DFT results

Compound  Space group  Functional  Largest sphere-integrated Fe moment magnitude [μB]  Largest sphere-integrated Ag moment magnitude [μB]  Largest sphere-integrated F moment magnitude [μB]
FeAg2K3F9  C2/m, monoclinic  HSE  4.10  0.30  0.20